Calculated properties

Formula & Space group & Case & Theory & Ionization potential (IP) [eV] \\
\hline
(001) β-gallium(III) oxide surface & - & 16.8 Å film & r2SCAN & 7.06 \\
(110) chalcopyrite zinc silicon phosphide surface & I$\bar{4}$2d & 3.8 Å film & HSE06@PBE & 6.34 \\
(100) rutile-type zirconium dioxide surface & - & 12.3 Å film & PBEsol & 7.54 \\
(100) Ga$_2$AlNAs$_2$ surface & I$\bar{4}$m2 & 3.7 Å film & PBEsol & 4.84 \\